At the hybrid DFT (HSE06) level, Bi1 K8 Na4 P2 Sb1 (Imm2) (remark: doubtful: it includes the strain energy of another functional's geometry) shows an alloy formation enthalpy from the P-6m2 parent compounds K4Na2PSb and K4Na2PBi of 0.215 meV/atom.